DFT results

Compound & Space group & Theory & Remark & Mixing enthalpy with respect to Pm VMo3Te8 and Pm VMo3S8 [meV atom⁻¹] \\
\hline
VMo3Te2S6 & Pm, No. 6 & vdW-DF-cx & doubtful: it includes the strain energy of another functional's geometry & -35.84 \\